Computed values

| Crystal | Symmetry | System | Functional | Lowest zone-center optical phonon frequency (negative if imaginary) [cm⁻¹] |
|---|---|---|---|---|
| beryllium zinc selenide Be3ZnSe4 | P-43m | at a pressure of 5 GPa | GFN1-xTB (tight binding) | 111.7 |